Hf2GaN (R-3m); PET-OMat-S (machine-learned potential); ΔEf: -1.1 eV/atom
SnHfGe2O7 (C2); DFT-LDA (remark: doubtful: it includes the strain energy of another functional's geometry); ΔEf: -2.3 eV/atom
HfTi2GeO8 (Imm2); LAK (remark: doubtful: it includes the strain energy of another functional's geometry); ΔEf: -3.1 eV/atom
Sr3Ga2SnGe (Imm2); MS-PBEl; ΔEf: -0.6 eV/atom
FeGe3Se2Te2 (Cm); DFT (PBEsol) (remark: not the ground state); ΔEf: 0.0 eV/atom
TaSnS3Se (P3m1); SCAN+rVV10; ΔEf: -0.6 eV/atom
hafnium tungstate (C2/m); rVV10; ΔEf: -2.7 eV/atom
Zn8S7Se (P3m1); rev-vdW-DF2 (remark: doubtful: it includes the strain energy of another functional's geometry); ΔEf: -0.9 eV/atom
RhNiAl2 (Cm); MACE-MPA-0 (machine-learned potential); ΔEf: -0.8 eV/atom
Cu6In2N (Fm-3m); hybrid DFT (HSE06); ΔEf: 0.2 eV/atom
CdHg4Se3Te2 (Cm); r2SCAN+D3(BJ)-ATM+SOC (remark: doubtful: it includes the strain energy of another functional's geometry); ΔEf: -0.3 eV/atom
calcium silicon nitride (I-42d); hybrid DFT (HSE06); ΔEf: -1.3 eV/atom
YNi4Ga (Cmmm); hybrid DFT (HSE06); ΔEf: -0.5 eV/atom
HfNbMo (Imma); optB86b-vdW (remark: doubtful: it includes the strain energy of another functional's geometry); ΔEf: -0.1 eV/atom
FeCo3S4 (I-42m); rVV10; ΔEf: -0.5 eV/atom
AlYGaSn (Pmmm); DFT (PBEsol); ΔEf: -0.5 eV/atom
In3Te (R-3m); PET-OMAD-S (machine-learned potential); ΔEf: -0.1 eV/atom
CdNiC2O6 (R-3); DFT (r2SCAN); ΔEf: -1.5 eV/atom
ZnCd2Se3 (Cc); PET-OMat-S (machine-learned potential); ΔEf: -0.6 eV/atom
HfMoCN (P31m); AM05 (remark: doubtful: it includes the strain energy of another functional's geometry); ΔEf: -0.6 eV/atom
HfIr2Zn (Fm-3m); DFT (r2SCAN); ΔEf: -0.8 eV/atom
IrRh2Al3 (Cmmm); DFT-LDA (remark: doubtful: it includes the strain energy of another functional's geometry); ΔEf: -1.1 eV/atom
Ir2PdGa (P4/mmm); RPA@r2SCAN (remark: doubtful: it includes the strain energy of another functional's geometry); ΔEf: -0.1 eV/atom
BaSrSbI (R3m); DFT-LDA; ΔEf: -1.5 eV/atom
Ta6C5 (C2/m); DFT (r2SCAN); ΔEf: -0.8 eV/atom
LaInAlGe2 (P3m1); DFT (PBEsol); ΔEf: -0.4 eV/atom
YScCu2O2Te2 (P4mm); r2SCAN+D3(BJ)-ATM; ΔEf: -1.9 eV/atom
CsKS2 (Imm2); GAM; ΔEf: -0.8 eV/atom
Sc4As3S (Cmmm); vdW-DF-C09 (remark: doubtful: it includes the strain energy of another functional's geometry); ΔEf: -1.7 eV/atom
MgSnPAs (R3m); hybrid DFT (HSE06); ΔEf: -0.4 eV/atom
In6AsPS4 (C2/m); DFT (PBEsol); ΔEf: -0.4 eV/atom
Mg6SnPbNF (F-43m); DFT-LDA (remark: doubtful: it includes the strain energy of another functional's geometry); ΔEf: -0.8 eV/atom